Simulation summary

At the harmonic transition-state theory on optB88-vdW//rev-vdW-DF2 level, Al(CH2CHCH2)(N(CH3)2)(ads) → Al(CH2CHCH2)(ads) + N(CH3)2(ads) on RhAl(110) (Al/Rh-terminated) (remark: the same calculation in rev-vdW-DF2 missed its lab check on barriers) shows a log10(k_f/s⁻¹) at 200 °C of 3.8, a log10(k_f/s⁻¹) at 300 °C of 5.5, a log10(k_f/s⁻¹) at 400 °C of 6.7 and a base-10 logarithm of the per-site reverse rate constant in s⁻¹ at 300 °C and unit coverages of 10.7.